{"formula": "otherwise H-terminated Si(110)", "case": "those unreacted Si-H bonds that were held in place (8 per cell) around the step SiH2Cl2(g) → SiHCl2* + H* (at two bonded surface atoms (bare Si and bare Si)), in-plane cell area of 1.3 nm²", "xc": "finite-field PBEsol", "remark": "not checked against measurements; the product may have lower forms; each bond is taken as a local mode", "summed infrared intensity of their stretches (after the step, field normal to the surface) [km/mol]": 42}